Computed values

We ran r²SCAN+rVV10 on a freestanding (110)-oriented monoclinic ZrO2 (P21/c) thin film with a thickness of 4 cation layers (adsorbate-free) (remark: not checked against measurements) and found that its effective coordination number in cation layer 1 (counted from the surface, mean of both faces) is 5.3 and its effective coordination number in cation layer 2 (counted from the surface, mean of both faces) is 6.3.
When *MoF5 + *SiCl3 → *MoF4 + *SiCl3F on Si-terminated tetragonal-phase MoSi2(112) is calculated with rev-vdW-DF2 (remark: this method puts whole depositions too far uphill), the reaction energy (each species adsorbed separately) is 0.25 eV.
When the reaction H2O* + Cl* → HCl* + OH* on Si-terminated Mo5Si3(110) is calculated with r²SCAN+rVV10//rev-vdW-DF2 (remark: not checked against measurements), the reaction energy (each species adsorbed separately) is 0.91 eV.
When the [Mg(SO4)(H2O)5] species in an aqueous medium (octahedral, singlet, ligand bound by 1 sulfuryl O; ligand, in any protonation state: sulfate) is calculated with B3LYP-D4/C-PCM with no outer waters, the highest harmonic wavenumber is 3841 cm-1.